Crystal, Space group, Theory, Remark, Formation energy from the elements [eV/atom]
Ag2ZrTeO6, "R3, No. 146", r²SCAN, -, -1.6
Pd2CuAl, I4/mmm, r²SCAN, -, -0.6
Cd3HgSTe3, "P3m1, No. 156", LDA, doubtful: it includes the strain energy of another functional's geometry, -0.3
CaYCuS3, "C2/m, No. 12", PBEsol, -, -1.7